Simulation summary

With PBE, we obtain for Ga4Al4Si3GeO20 [P1] an average distance between Si and its 4 nearest neighbours of 1.652 Å.
With PBE+D3(BJ), we obtain for the LiBSe2(11-20) surface [P3m1] (3.5 Å thick film) an electron affinity χ of 3.37 eV.
With PBE, we obtain for the (001) surface of Ti2NbN3 [Immm] (13.7 Å film) a nearest-neighbor distance averaged over all atoms of 2.100 Å, a separation of the film's two opposite outermost atomic planes of 12.24 Å and a shortest nearest-neighbor distance of 2.011 Å.
With PBE+D3(BJ), we obtain for a sheet of Bi2Te3 [R-3m] (3 layers) an ionization potential (IP) of 4.89 eV. Measurements on Bi2Te3 (R-3m) find an ionisation energy of 5.3 eV (photoemission threshold).
With PBEsol, we obtain for the In2GaAsSb2(11-20) surface [P3m1] (8.8 Å thick film) an ionization potential (IP) of 4.66 eV.
Calculations on hexagonal Rb3Sb with r2SCAN+D4 (remark: doubtful: it includes the strain energy of another functional's geometry) yield a ΔE_f of -0.49 eV atom⁻¹.
With MACE-MPA-0 (machine-learned potential), we obtain for an Y_Hf center (site 2 of 3) in Hf3W3Al2C4 [P3m1] (1 out of 12) a substitution energy E_sub of 1.17 eV.
With LDA, we obtain for a (111) film of Ag3In (thickness t ≈ 10 Å) a near-Fermi-level density of states (DOS, window half-width ≈ 0.2 eV) of 0.420 states/eV per atom.
With PBE+D3(BJ), we obtain for a sheet of InSbSeTe2 [R3m] (thickness of 2 layers) (remark: doubtful) an electron affinity χ of 4.21 eV.
With PBE, we obtain for NaLiTa2O6 [R3] an electron band mass of 0.90 m_0.
With MACE-MPA-0 (machine-learned potential), we obtain for a neutral V_C center (site 2 of 3) in Ge2PbC3 [P3m1] (24-atom simulation cell, with respect to the elemental phases) (remark: doubtful: it relaxed to a cell whose proportions differ from the given one's by over 8%) a defect formation energy of -1.39 eV.
Calculations on the Sr2HfSnO6(100) surface [I4/m] (11.3 Å thick film) with HSE06 yield a calculated electronic band gap of 4.44 eV.
Calculations on L12 NbZn3 with LDA (VWN) yield a near-Fermi-level density of states (DOS, window half-width ≈ 0.4 eV) of 0.357 states/eV per atom.
Calculations on Zn4SSeTe2 [Amm2] with PET-OMat-S (machine-learned potential) yield a Hill-averaged shear modulus G_H of 24.60 GPa and an isotropic Young's modulus in the Voigt–Reuss–Hill (VRH) scheme of 63.51 GPa.
With r²SCAN, we obtain for the KYS2(11-20) surface [R-3m] (8.1 Å thick film) an electron affinity χ of 2.00 eV.
With PBEsol, we obtain for the Sr2Pt2Cd(100) surface [Immm] (9.1 Å thick film) an E_vac − E_F of 3.03 eV.
With HSEsol, we obtain for the (11-20) surface of Al3NPAs [P3m1] (7.3 Å film) an electron affinity χ of 3.72 eV.
Calculations on the (001) surface of HfTi4N5 [I4/m] (6.5 Å film) with PBEsol yield a calculated electronic band gap of 0.00 eV.
Calculations on the AgAuIn2O4(11-20) surface [P-6m2] (8.2 Å thick film) with PBE+D3 yield a near-Fermi-level density of states (DOS, window half-width ≈ 0.2 eV) of 0.092 states/eV per atom.
Calculations on AuCrS2 [R-3m] with LAK yield a maximum spin magnetic moment on a single atom of 2.976 μ_B.
Calculations on a neutral V_Se center (site 1 of 2) in a sheet of As2Se3 (30-atom supercell) with PBE yield an ionization potential (IP) of 5.10 eV.
With LDA, we obtain for a neutral V_Sn center (site 3 of 3) in HfSn3O8 [Pmmm] (24-atom supercell) a total spin moment per cell of 3.959 μ_B and a maximum spin magnetic moment on a single atom of 0.373 μ_B.
With PET-OMat-S (machine-learned potential), we obtain for a neutral V_W center (next to 6 Ge and 4 Si) in ordered WGe0.75Si1.25 [Amm2] (24-atom simulation cell, with respect to the elemental phases) a defect formation energy of 2.57 eV.
Calculations on the (0001) surface of CuZn3 [P63/mmc] (6.4 Å film) with PBE yield a surface energy per unit area of 0.84 J m-2.
With PBE, we obtain for the (100) surface of ZrGeO4 [I-4m2] (5.8 Å film) an ionization potential (IP) of 6.37 eV.
Calculations on the CsBSe3(001) surface [P21/c] (12.2 Å thick film) with PBE+D3(BJ) (remark: doubtful: it includes the strain energy of another functional's geometry) yield a surface energy per unit area of 0.42 J m-2.
Calculations on CdMg3SeTeS2 [Pmm2] with PET-MAD-S 1.6 (machine-learned potential) yield a V/N of 26.6 Å³/atom.
Calculations on the (010) surface of brookite TiO2 [Pbca] (9.3 Å film) with HSE06 yield an electron affinity χ of 4.83 eV. When TiO2 (phase not stated) is measured, the electron affinity is 4.2 eV (approximate, solar cell photoanode).
Calculations on a neutral V_Mo center (3-fold site) in HfMoN2 [P3] (36-atom supercell) with r2SCAN+rVV10 yield a near-Fermi-level density of states (DOS, window half-width ≈ 0.4 eV) of 0.268 states/eV per atom.
With LDA, we obtain for HfZr3O4S2Te2 [P1] an orientationally averaged effective hole mass (harmonic average) of 0.622 m_0 and a formation energy referenced to the P21 phases of Zr2O2STe and Hf2O2STe of -0.831 meV per atom.
Calculations on the (10-10) surface of wurtzite CdTe [P63mc] (11.9 Å film) with PET-OMat-S (machine-learned potential) yield a surface energy per unit area of 0.17 J m-2.
Calculations on the fluorite-type CoSi2(111) surface (9.2 Å thick film) with RPBE yield a near-Fermi-level density of states (DOS, window half-width ≈ 0.2 eV) of 0.693 states/eV per atom.